[HSE06] diamond-cubic Ge (space group Fd3̄m), bismuth–phosphorus defect pair (Bi_Ge–P_Ge), at the measured lattice, charge +1, spin 1/2, about Cs symmetry, nucleus: Ge with 4 Ge at 2.43 to 2.44 Å, 3.76 Å from the atom with the most spin, mean of 2 alike (remark: this charge is never the stable one): spin-up minus spin-down electron count in the atom's Voronoi cell = 0.012 electrons, s-projected spin magnetization within the atom's PAW sphere = 0.003 electrons, integrated p spin density inside the atomic PAW sphere = 0.001 electrons, d-orbital spin population in the atom's PAW sphere = 0.001 electrons
[r2SCAN on r2SCAN+rVV10 geometries] clean Cu(100) surface, C atom (bonded to 3 C and Ru) of intact adsorbed Ru(EtCp)2, surface coverage 0.99 nm⁻² (remark: partly dissociated, with a bond stretched by over 18%): ground-state q_Bader(C) = -0.14 e, Bader atomic charge q(C) in the core-hole final state, hole charge counted = -1.19 e, number of electrons gained by the adsorbate on core-hole formation from Bader analysis, which overestimates the charge transfer = 0.86